We ran MACE-MPA-0+D3(BJ) (machine-learned potential) on Zn2In4Se5S3 (Pm) and found that its formation energy is -0.57 eV per atom.